{"compound": "ordered PbS0.25Se0.5Te0.25", "space_group": "C2/m, no. 12", "system": "(001) plane strained biaxially by +0.75%", "method": "HSE", "computed smallest direct gap [eV]": 0.838}
{"compound": "SnGe5SeTe5", "space_group": "Cm", "method": "PET-OMat-S (machine-learned potential)", "formation energy [eV per atom]": -0.15}
{"compound": "Sc3PtZn2", "space_group": "P-3m1, no. 164", "method": "r²SCAN", "formation energy [eV per atom]": -0.75}
{"compound": "TiSnTaTe6", "space_group": "P3m1", "method": "r²SCAN", "computed band gap [eV]": 0.00}
{"compound": "TeI4", "space_group": "I41/amd", "system": "+2.25% uniaxial strain along [001]", "method": "PBE0@PBE", "computed smallest direct gap [eV]": 3.122}
{"compound": "MgHfZrAg", "space_group": "P4mm", "method": "TM", "volume [Å³ per atom]": 20.5}
{"compound": "Ru3Ir2Si5", "space_group": "C2/m, no. 12", "system": "lattice fixed to that of Co3Ir2Si5", "method": "GGA-PBEsol", "density of states within about 0.2 eV of the Fermi level [states/eV per atom]": 0.319}
{"compound": "potassium thioarsenate", "space_group": "I-43m, no. 217", "method": "GGA-PBEsol", "static dielectric constant": 8.4}
{"compound": "tungsten diarsenide", "space_group": "C2/m, no. 12", "system": "(001) plane strained biaxially by +0.8%", "method": "DFT-LDA", "density of states within about 0.2 eV of the Fermi level [states/eV per atom]": 0.420}
{"compound": "Pb4GeSTe4", "space_group": "I4mm, no. 107", "method": "PET-OMat-S (machine-learned potential)", "lowest optical phonon at the zone centre (negative if imaginary) [cm⁻¹]": -72.63}
{"compound": "In4Ga3P6Sb", "space_group": "R3m, no. 160", "method": "DFT-LDA", "remark": "doubtful: it includes the strain energy of another functional's geometry", "formation energy [eV per atom]": -0.22}
{"compound": "CaNaAuGeS4", "space_group": "C2", "system": "-1.5% biaxial strain in the (010) plane", "method": "HSE", "volume [Å³ per atom]": 23.4}
{"compound": "Ru2Ag2Co", "space_group": "R3m", "system": "spins 120° spiral", "method": "GGA-PBEsol", "density of states within about 0.4 eV of the Fermi level [states/eV per atom]": 0.955, "largest spin moment on one atom [μB]": 1.512, "energy relative to the parallel start [meV per Co atom]": -1.353}
{"compound": "LiCe2RuO6", "space_group": "C2/m, no. 12", "method": "SevenNet-l3i5 (machine-learned potential)", "bulk modulus [GPa]": 102}
{"compound": "Ti2NbVO8", "space_group": "P2/m, no. 10", "method": "GGA-PBEsol", "lattice constant a [Å]": 4.621, "lattice constant b [Å]": 2.967, "lattice constant c [Å]": 9.307, "density [g/cm³]": 4.783, "mean distance to the nearest neighbour [Å]": 1.933, "β of the conventional cell [°]": 90.86}
{"compound": "V5Mo4", "space_group": "P-3m1, no. 164", "method": "GGA-PBEsol", "density of states within about 0.2 eV of the Fermi level [states/eV per atom]": 0.828, "shear modulus (Hill average) [GPa]": 63.99, "Young's modulus (Hill average) [GPa]": 176.0, "elastic constant C11 [GPa]": 313.6, "elastic constant C12 [GPa]": 188.2, "elastic constant C13 [GPa]": 198.7}
{"compound": "La2YScO6", "space_group": "P-6m2", "system": "-1% uniaxial strain along [0001]", "method": "B3PW91", "computed band gap [eV]": 3.41}
{"compound": "MnSnCl6", "space_group": "P312, no. 149", "method": "r²SCAN", "remark": "not the ground state", "formation energy [eV per atom]": -1.26}
{"compound": "AsTlF6", "space_group": "R-3, no. 148", "method": "ωB97X", "computed smallest direct gap [eV]": 7.510}
{"compound": "W3GaC2", "space_group": "P63/mmc", "method": "TASK", "density of states within about 0.4 eV of the Fermi level [states/eV per atom]": 0.563}
{"compound": "ordered Pb2ZnS1.5Te1.5", "space_group": "P3m1, no. 156", "system": "at a pressure of 3 GPa", "method": "r²SCAN", "electron effective mass [electron masses]": 0.74}
{"compound": "MgHfZnCd", "space_group": "Pmmm", "method": "r²SCAN", "density of states within about 0.4 eV of the Fermi level [states/eV per atom]": 0.391}
{"compound": "Ti2W2Cu3", "space_group": "P3m1, no. 156", "system": "lattice fixed to that of Ta2Ti2Cu3", "method": "HISS", "density of states within about 0.2 eV of the Fermi level [states/eV per atom]": 0.724}
{"compound": "NbWSi3C5", "space_group": "P3m1, no. 156", "method": "r²SCAN", "volume [Å³ per atom]": 11.6}
{"compound": "In2Al4As5Bi", "space_group": "P3m1, no. 156", "system": "(0001) plane strained biaxially by -2.25%", "method": "r²SCANh", "computed band gap [eV]": 0.65}
{"compound": "ordered GaTeCl0.5Br0.5", "space_group": "P1, no. 1", "system": "P1-type ordering", "method": "rVV10", "hole mass (harmonic mean over directions) [m_e]": 0.619, "energy relative to the Cm order [meV/atom]": 0.749}
{"compound": "AgCdSbS4", "space_group": "I-4, no. 82", "system": "lattice fixed to that of AgCdPS4", "method": "GGA-PBEsol", "bulk modulus [GPa]": 34}
{"compound": "CdGa3", "space_group": "Cmmm", "method": "BEEF-vdW", "volume [Å³ per atom]": 21.0}
{"compound": "Ti4Au", "space_group": "Fmmm, no. 69", "method": "GGA-PBEsol", "remark": "doubtful: it relaxed to a cell whose proportions differ from the given one's by over 8%", "volume [Å³ per atom]": 16.5}
{"compound": "Nb2Rh2In", "space_group": "I4/mmm, no. 139", "method": "r²SCAN+D3(BJ)-ATM", "density of states within about 0.2 eV of the Fermi level [states/eV per atom]": 0.912}
{"compound": "HfOs4Zn2Ge", "space_group": "P4/mmm, no. 123", "method": "HSE", "formation energy [eV per atom]": 0.01}
{"compound": "ScFeCr2O6", "space_group": "R3", "method": "LAK", "remark": "not the ground state", "largest spin moment on one atom [μB]": 4.170}